First-principles data

optB88-vdW predicts that GaAl2BAs4 (P3m1) has a bulk modulus B_0 of 71 GPa.
GGA-PBEsol gives CdAsP (C2) a bulk modulus B_0 of 48 GPa.
GGA-PBEsol predicts that Mg2ZnAsClI2 (Pm) has a bulk modulus B_0 of 19 GPa.
LDA predicts that SnBrI3 (P21) has a bulk modulus B_0 of 8 GPa.
GGA-PBEsol gives Sc3In2YN6 (scandium indium yttrium nitride) (P-3m1) a bulk modulus B_0 of 193 GPa.
PET-OMat-S (machine-learned potential) predicts that intermetallic Zn3GaAl (P63mc) has a bulk modulus B_0 of 62 GPa.
HSE predicts that Y3Pt2Ga (P4/mmm) has a bulk modulus B_0 of 94 GPa.
GGA-PBEsol predicts that WVC (tungsten vanadium carbide) (P-3m1) has a bulk modulus B_0 of 277 GPa.
GGA-PBEsol gives MgCd3Zn3Se7 (magnesium cadmium zinc selenide) (R3m) a bulk modulus B_0 of 55 GPa.
GGA-PBEsol gives Ta3P5 (tantalum phosphide) (Cmcm) a bulk modulus B_0 of 109 GPa.
MACE-MPA-0 (machine-learned potential) gives intermetallic Sr2Ni2In3Sn3 (C2) a bulk modulus B_0 of 53 GPa.
GGA-PBEsol predicts that Mg3Cd3S4Te2 (P3m1) has a bulk modulus B_0 of 50 GPa.